Calculated properties

TiP₂O₇ (#4) was studied in DFT-r2SCAN, where its formation enthalpy equals -2.7 eV atom⁻¹.
Within r²SCAN+rVV10, Ba2BiSbSe5 (Cmc21) is found to have a formation enthalpy of -1.3 eV atom⁻¹.